Calculated properties

We ran PBEsol on the (010) surface of TiW7 [Cmmm] (6.7 Å film) and found that its density of electronic states g(E) within roughly 0.2 eV on either side of the Fermi level is 1.004 states/eV per atom.
We ran PBEsol on the ordered AgTiSi0.5Ge0.5 (100) surface [Pmn21, no. 31] (7.6-Å-thick slab) and found that its density of electronic states g(E) within roughly 0.2 eV on either side of the Fermi level is 0.939 states/eV per atom.
When the (100) surface of Mn2GaSi [Pmn21] (5.8 Å film) is calculated with PBE (remark: doubtful), the density of electronic states g(E) within roughly 0.2 eV on either side of the Fermi level is 0.573 states/eV per atom.
When the C8Rb (10-10) surface [P6/mmm, no. 191] (4.3-Å-thick slab) is calculated with LDA, the density of electronic states g(E) within roughly 0.2 eV on either side of the Fermi level is 0.197 states/eV per atom.